Computed values

compound; symmetry; system; theory; remark; ΔEf [eV atom⁻¹]
Sr3MgN; Pm-3m; -; DFT-r2SCAN; -; -0.36
Cs2TlInTe2; Pm; (2+2) SL; DFT-PBEsol; -; -0.60
SnCd2Te3; Pmn21; -; DFT-HSE06; -; -0.42
YSF; Pnma; -; DFT-HSE06; -; -3.24
Pd9InSn2; P-3m1; -; DFT-r2SCAN; -; -0.50
LiBiTi2O6; Pmm2; -; SevenNet-l3i5 (machine-learned potential); -; -2.46
PdZnIn4; P4/mmm; -; N12; -; -0.12
HfPdPb; F-43m; -; DFT-PBEsol; -; -0.48
RbKZn2F6; Fm-3m; -; DFT-PBEsol; -; -2.55
PtCoNi2Si2; P4mm; -; DFT-HSE06; doubtful: a missing or small moment may come from starting with too little spin, or none; -0.46
Sc2ZrTiAg8; I4/mmm; -; DFT-r2SCAN; -; -0.16
ZnLaScCd; F-43m; -; DFT-PBEsol; -; -0.24
PtPdSn4; P4/mmm; -; AM05; -; -0.46
Ru3RhAl4; Pmmm; -; BLYP; doubtful: it includes the strain energy of another functional's geometry; -0.76
Pb2AlTaO6; Fm-3m; -; DFT-PBEsol; -; -2.32
Al3BN3P; P3m1; -; DFT-HSE06; doubtful: it includes the strain energy of another functional's geometry; -1.16
Zr3Ag3Cu2; P-62m; -; DFT-HSE06; -; 0.00
Hf2PdAg3; P4mm; -; DFT-HSE06; doubtful: it includes the strain energy of another functional's geometry; -0.27
TaCo2Sb2; P-3m1; -; DFT-HSE06; -; 0.11
Ti2TaRh3; P4/mmm; -; DFT-HSE06; -; -0.82
Nb2Mo2CN3; P3m1; -; DFT-PBEsol; -; -0.78
Sr3CaN4H2; P1; -; BEEF-vdW; -; -0.56
Cu2CdSiSeSTe2; P1; -; DFT (LDA); -; -0.29
Ta2TiVN4; P4mm; -; DFT-PBEsol; -; -1.30